{"compound": "Hf4CN3", "space_group": "Pm-3m", "system": "-0.5% biaxial strain in the (001) plane", "method": "DFT-r2SCAN", "calculated energy band gap [eV]": 0.00}
{"compound": "rock salt zirconium monocarbide", "space_group": "Fm-3m", "method": "PW91", "calculated energy band gap [eV]": 0.00}
{"compound": "stannite-type CZGSe", "observed": "Cu2ZnGeSe4 (phase not stated): band gap 1.63 eV (direct)", "method": "vdW-DF2", "calculated energy band gap [eV]": 0.00}
{"compound": "B₄NP₂As", "space_group": "Amm2", "method": "AM05", "calculated energy band gap [eV]": 0.00}
{"compound": "NaYAsBr", "space_group": "R3m", "system": "(0001) biaxial strain, ε = +1%", "method": "GW (G₀W₀@PBEsol)", "calculated energy band gap [eV]": 2.94}
{"compound": "CdPtCl₆", "space_group": "R-3", "method": "DFT-PBEsol", "calculated energy band gap [eV]": 1.34}
{"compound": "bismuth telluride bromide", "space_group": "Pnma", "observed": "BiTeBr (CdI2 type): band gap 0.6 eV (approximate)", "method": "DFT (LDA)", "calculated energy band gap [eV]": 1.11}
{"compound": "TaNbO₅", "space_group": "Pm", "system": "P = 6 GPa", "method": "HSE06@PBE", "calculated energy band gap [eV]": 3.90}
{"compound": "CuGaI₃Br", "space_group": "Cm", "method": "DFT-r2SCAN", "calculated energy band gap [eV]": 0.00}
{"compound": "Hf2ZrO6", "space_group": "I4/mmm", "method": "HSE06@PBE", "calculated energy band gap [eV]": 5.50}
{"compound": "Li₂BiNbO₆", "space_group": "P4/m", "method": "rVV10", "calculated energy band gap [eV]": 0.00}
{"compound": "AsTaO₄", "space_group": "Cmmm", "system": "initially P-1", "method": "DFT-PBE", "calculated energy band gap [eV]": 0.99}